According to DFT (LDA), an atomically thin sheet of Ti₂SiAsTe₂ in P4̄m2 (3-layer stack) (remark: doubtful) has an energy of cleavage of 0.27 J/m2.
According to r²SCAN+D3(BJ), an atomically thin sheet of CaZnAsCl in R3̄m (number of layers: 1) has an energy of cleavage of 0.24 J/m2.
According to rVV10, an atomically thin sheet of Pt₂Se₃Te in P2/m (number of layers: 1) has an energy of cleavage of 0.61 J/m2.
At the rev-vdW-DF2 level, a sheet of Cu2MoSe4 in P-42m (2 layers) shows an energy of cleavage of 0.31 J/m2.
According to rVV10, an atomically thin sheet of Sn₂S₃ in P2₁/m (number of layers: 1) has an energy of cleavage of 0.44 J/m2.
According to rVV10, an atomically thin sheet of HfZrTi₂S₈ in C2/m (number of layers: 1) has an energy of cleavage of 0.40 J/m2.
According to vdW-DF3-opt1, an atomically thin sheet of VSe₂H in R3m (2-layer stack) has an energy of cleavage of 0.34 J/m2.
At the HSE06+D3 level, an atomically thin sheet of NiO₂ in R3̄m (number of layers: 1) shows an energy of cleavage of 0.27 J/m2.
According to rVV10, an atomically thin sheet of Hf₃Ti₂Se₈Te₂ in Cm (number of layers: 1) has an energy of cleavage of 0.39 J/m2.
According to r²SCAN+D3(BJ), an atomically thin sheet of TiS₂ in R3m (2-layer stack) has an energy of cleavage of 0.41 J/m2.
At the r²SCAN+D3(BJ) level, an atomically thin sheet of ZrTiSnS₆ in R3 (2-layer stack) (remark: doubtful: the cells may differ in a second way, such as a distortion that only some of them made, so their differences needn't come from the stated change) shows an energy of cleavage of 0.34 J/m2.
According to HSE06+D3, an atomically thin sheet of Mo₂SSe₂Te in Cm (3-layer stack) has an energy of cleavage of 0.37 J/m2.
At the r²SCAN+rVV10 level, a sheet of CrSeI in Pmmn (3 layers) shows an energy of cleavage of 0.25 J/m2.
According to rev-vdW-DF2, a sheet of TlCdF2Br in P4mm (1 layer) has an energy of cleavage of 0.98 J/m2.
According to rVV10, an atomically thin sheet of Hf₂Ti₂Se₇Te in Pm (number of layers: 1) has an energy of cleavage of 0.41 J/m2.
According to PET-OMAD-S+D3(BJ) (machine-learned potential), an atomically thin sheet of CuP₂BiSe₆ in R3̄ (2-layer stack) has an energy of cleavage of 0.61 J/m2.
According to HSE06+D3, an atomically thin sheet of ZrTeS₄ in P2/m (3-layer stack) has an energy of cleavage of 0.25 J/m2.
According to PET-OMat-S+D3(BJ) (machine-learned potential), a sheet of MgPSe3 in R-3 (1 layer) has an energy of cleavage of 0.31 J/m2.
According to r²SCAN+D3(BJ), an atomically thin sheet of LiH₂N in C2/c (2-layer stack) has an energy of cleavage of 0.31 J/m2.
According to rVV10, a sheet of In2Te3 in P1 (2 layers) has an energy of cleavage of 0.40 J/m2.
According to rVV10, an atomically thin sheet of NbTi₂Sn₂S₁₀ in C2/m (2-layer stack) has an energy of cleavage of 0.40 J/m2.
At the rVV10 level, an atomically thin sheet of HfSSe in C2/m (3-layer stack) shows an energy of cleavage of 0.39 J/m2.
At the PET-MAD-S 1.6+D3(BJ) (machine-learned potential) level, an atomically thin sheet of AlAsSiS in P3m1 (3-layer stack) shows an energy of cleavage of 0.30 J/m2.
At the PET-MAD-S 1.6+D3(BJ) (machine-learned potential) level, an atomically thin sheet of ScTeI in Pmmn (number of layers: 1) shows an energy of cleavage of 0.24 J/m2.